Simulation summary

Rb2NbO2F3 (Pnma) / r2SCAN shifted to the HSE06 gap / RI at 589 nm (along a): 1.64 / b-axis refractive index at 589 nm: 1.70 / real part of the refractive index for E ∥ c at 589 nm: 1.74